{"compound": "Ir", "space_group": "Fm-3m", "system": "randomly placed Br atoms on Ir sites, 5.8 per 100 lattice sites", "method": "DFT-PBEsol", "root-mean-square displacement of atoms from their ideal lattice positions [Å]": 0.10, "ε_max, largest principal strain against the volume-matched perfect crystal, in any cell, ±2 pp [%]": 0.1}
{"compound": "amorphous In-Zn oxide (In:Zn = 5:1)", "system": "O atom (bonded to 4 In; 3.46 Å from the defect) at an O vacancy holding one H (charge +1; as H on metal; the missing O was bonded to 4 In; nearest metals In at 2.0 Å, In at 2.4 Å, In at 2.5 Å, In at 2.7 Å and Zn at 3.1 Å)", "method": "LAK on r2SCAN geometries", "remark": "such values missed their lab check; a learned potential made the glass", "NQCC C_Q for ¹⁷O [MHz]": -2.92}
{"compound": "δ-phase ZnCl2(100)", "system": "reaction Zn* + Cl* + HI(g) → ZnI* + HCl(g) at a top Zn atom (originally bonded to 4 Cl), 1.82 nm² surface cell", "method": "ωB97M-V//r2SCAN+rVV10", "remark": "not checked against measurements", "reaction energy of the ligand uptake step [eV]": -0.26}
{"compound": "amorphous LaAlO3", "system": "reaction La-O + H2 → La-H + H-O of one molecule with one La-O bond, at the bond with the lowest transition state found", "method": "r2SCAN+rVV10", "remark": "barely checked against measurements; a learned potential made the glass; probably about 0.2 eV too low, to judge by coupled cluster on molecules; the search is unsure in glasses with a metal; the attacked bond doesn't fully break", "barrier height from the molecule's lowest-energy configuration adjacent to the bond [eV]": 0.30}
{"compound": "N_O substitutional defect near the Al2O3/GaN(0001) interface", "system": "1.1 Å inside the amorphous Al2O3 from interface 1, where it meets the Ga face (0001) of GaN, site with bonds to 2 Al and 1 Ga", "method": "DFT-HSE06", "remark": "one site in one model; this method missed its lab check", "a_iso (14N, atom with the most spin, q = +3) [MHz]": 27.0}
{"compound": "a single S adatom on bare TiN(111), ending in Ti", "method": "rev-vdW-DF2", "remark": "the same calculation in r2SCAN+rVV10 missed its lab check on barriers; the program warned about an electronic state", "hopping diffusion barrier E_hop along the lowest-barrier direction [eV]": 0.166}
{"compound": "adsorbed Al atom on Al-precovered Mo(110), precoverage 14.3 × 10¹⁴ cm⁻²", "system": "surface cell area 1.12 nm²", "method": "rev-vdW-DF2", "shortest Al-Al bond length at the adsorbate/surface interface [Å]": 2.59}
{"compound": "GaP (F-43m) with 6.25% of the P atoms replaced by C (1.5×10²¹ cm⁻³)", "system": "periodic neutral impurities, r2SCAN lattice of the undoped host, spin-orbit coupling neglected", "method": "LAK on r2SCAN geometries", "remark": "not checked against measurements", "impurity potential seen by holes 0.29 eV from EV at a crystal momentum transfer of 0.81 Å⁻¹ (rms matrix element × V_cell) [eV Å³]": 5}
{"compound": "reaction Si3H8* → SiH3SiH2* + SiH3* on Ni-terminated δ-Ni2Si(100) (axes b < a < c) precovered with 2.9 PF3 per nm²", "system": "surface cell area 1.05 nm²", "method": "rev-vdW-DF2", "remark": "this method missed its lab check on clean surfaces' barriers; the layer rearranges into a higher form than its reference, and a lower one may exist; an adsorbate has partly split; it may split as it lands; the barrier may be too low, as DFT didn't follow the whole path", "activation barrier relative to the adsorbed reactant [eV]": 0.34}
{"compound": "elementary step Al(CH3)3* → Al(CH3)2* + CH3* over the Al/Co termination of CoAl(110) after deposition of 14.3 Al atoms per nm²", "system": "surface cell area 0.91 nm²", "method": "harmonic transition-state theory on rev-vdW-DF2", "remark": "this method missed its lab check on clean surfaces' barriers; an adsorbed state may be short-lived; no saddle, as the path falls straight to the products; DFT didn't follow the whole path", "log10 of the reverse rate constant in s⁻¹ at 300 °C, per site at unit coverages": 9.0}
{"compound": "Br-substituted hydroxylated α-Al2O3(0001), initially 15.3 bridging OH per nm², with 5.1 per nm² of them replaced by Br", "system": "1.37 nm² surface cell", "method": "HSE06//r2SCAN+rVV10", "remark": "a rebuilt layer, which a real surface needn't reach", "lowest unoccupied eigenvalue of the upper half of the slab, aligned to the vacuum level [eV]": -2.05}
{"compound": "underdense amorphous InGaZnO4 of density 5.53 g/cm³", "system": "O atom (bonded to 2 Ga and 1 Zn; to 1 In, 2 Ga and 1 Zn without the defect; 1.48 Å from the defect) at an O vacancy (charge +2; the missing O was bonded to 1 In, 1 Ga and 2 Zn; nearest metals Zn at 1.5 Å, Ga at 2.3 Å, In at 2.4 Å, Ga at 3.2 Å and Zn at 3.3 Å)", "method": "DFT-r2SCAN", "remark": "not checked against measurements; a learned potential made the glass; without the cell's charged background, about 0.2 eV higher per unit of positive charge; with the core hole its sign may differ", "initial-state contribution to the O 1s binding energy shift from the average over O atoms in the defect-free film [eV]": 0.69, "initial-state contribution to the O 1s binding energy shift, referenced to the same atom with no defect present [eV]": 0.68}
{"compound": "a-InGaZnO (In:Ga:Zn = 3:2:1)", "system": "O vacancy holding one H (charge 0; as H on metal; the missing O was bonded to 2 In, 1 Ga and 1 Zn; nearest metals Zn at 1.9 Å, Ga at 2.0 Å, In at 2.5 Å, In at 3.0 Å and In at 3.6 Å)", "method": "LAK on r2SCAN geometries", "remark": "not checked against measurements; a learned potential made the glass; it may ionize in a larger cell; this form is never the stable one in HSE06", "root-mean-square width of the entire electron spin resonance spectrum arising from indium, gallium and hydrogen hyperfine interactions [mT]": 131.5, "square root of the second central moment of the full EPR spectrum due to In, Ga and H hyperfine interactions without the nucleus contributing most [mT]": 73.3, "spin delocalization (participation ratio, fraction of the ~170-atom cell)": 0.032}
{"compound": "(101) surface of α-cristobalite SiO2 with 4.9 Q³ silanols/nm²", "system": "band of the bend of OH bonded to Si (mixed with the Si-O stretch of OH bonded to Si; motion of the slab's own bonds; the lower in wavenumber of 2 such; 2 modes per cell) at the reacting site before the step O-Hf(C5H5)(OH)2* + H2O → O-Hf(OH)3* + CpH (earlier: HfCp(NMe2)3 binds at O-H and loses NMe2 as HNMe2, then H2O replaces the grafted group's NMe2 with OH, releasing HNMe2 (twice)), cell area 1.6 nm²", "method": "r2SCAN+rVV10", "portion of the band attributable to the stated motion [%]": 59}
{"compound": "bare AlN(10-10)", "system": "Si atom (in C2H8NSi; bonded to 2 H and N, and to N of the surface) of reacted SiH3(NMe2) (split into C2H8NSi (on Al and N) and H (on Al)), coverage 1.08 per nm²", "method": "r2SCAN on r2SCAN+rVV10 geometries", "remark": "other products may be lower", "ground-state q_Bader(Si) [e]": 2.81, "Bader charge on core-ionised Si, counting the hole's positive charge [e]": 2.28, "adsorbate Bader electron gain in the core-hole state (overstates charge transfer)": 0.45}
{"compound": "TaN", "space_group": "P-62m", "system": "tin hopping between interstitial positions", "method": "PBEsol on r2SCAN geometries", "remark": "not checked against measurements; may not be converged with the cell's size", "highest saddle-point energy along the Sn diffusion path relative to bulk Sn [eV]": 14.45}